Simulation summary

- Hf2ZrTiSe8 (space group P2, monoclinic), -0.8% (100) biaxial strain: rev-vdW-DF2 average DOS within approximately ±0.4 eV of the Fermi level 0.237 states/eV per atom, strain-induced change in total energy 1.381 meV per atom, direction-averaged in-plane stress σip (positive for tension) -1.007 GPa
- Co3PdSe4S4 (space group C2/m, monoclinic): PBEsol+DMFT calculated energy band gap 0.0 eV
- MgPd6Al (space group P4/mmm, tetragonal): DFT (PBEsol) c33 204.3 GPa, c44 83.86 GPa, νH 0.365, polycrystalline longitudinal sound velocity 4.889 km s⁻¹, isotropic aggregate VS 2.255 km s⁻¹, Debye temperature derived from elastic moduli 309.6 K
- LaYAl2O6 (space group Imm2, orthorhombic), 3 GPa: DFT (PBEsol) (remark: doubtful) hole effective mass mh* harmonically averaged over directions 1.024 m0
- Ga5AlP4Sb2 (space group P3m1): r2SCAN meta-GGA average volume per atom 23 A^3/atom
- Fe5Ge2 (space group Ibam, orthorhombic), +1% (001) biaxial strain: r2SCAN meta-GGA (remark: doubtful: it relaxed to a cell whose proportions differ from the given one's by over 8%) average DOS within approximately ±0.4 eV of the Fermi level 0.579 states/eV per atom, spin polarisation near the Fermi level -40.85 %, largest atomic spin magnetic moment 2.835 Bohr magnetons, strain-induced change in total energy 2.225 meV per atom, direction-averaged in-plane stress σip (positive for tension) 2.711 GPa
- WFe3Ni4 (space group I4/mmm, tetragonal), 8 GPa: EAM (force field) average volume per atom 11 A^3/atom
- Ga8TeSe4S3 (space group P3m1), at 2 GPa: rev-vdW-DF2 average volume per atom 23 A^3/atom